Formula; Space group; Functional; Result
BiInZr6; #38; r2SCAN; "zirconium 4d density of states at the Fermi energy per eV per zirconium atom 0.77; indium 5s density of states at the Fermi energy per eV per indium atom 0.018; indium 5p density of states at the Fermi energy per eV per indium atom 0.34; bismuth 6s density of states at the Fermi energy per eV per bismuth atom 0.015; bismuth 6p density of states at the Fermi energy per eV per bismuth atom 0.086"
La3Ru2Sn3; #12; r2SCAN; "lanthanum 5d density of states at the Fermi energy per eV per lanthanum atom 0.40; lanthanum 4f density of states at the Fermi energy per eV per lanthanum atom 0.10; ruthenium 4d density of states at the Fermi energy per eV per ruthenium atom 0.65; tin 5s density of states at the Fermi energy per eV per tin atom 0.055; tin 5p density of states at the Fermi energy per eV per tin atom 0.45"
Am2O6Th; #164; r2SCAN; "thorium 6d density of states at the Fermi energy per eV per thorium atom 0.023; thorium 5f density of states at the Fermi energy per eV per thorium atom 0.031; americium 6d density of states at the Fermi energy per eV per americium atom 0.039; americium 5f density of states at the Fermi energy per eV per americium atom 1.70; oxygen 2p density of states at the Fermi energy per eV per oxygen atom 0.24"
Zr2FeSb; P21/m; r2SCAN; "zirconium 4d density of states at the Fermi energy per eV per zirconium atom 0.76; iron 3d density of states at the Fermi energy per eV per iron atom 0.66; antimony 5s density of states at the Fermi energy per eV per antimony atom 0.015; antimony 5p density of states at the Fermi energy per eV per antimony atom 0.15"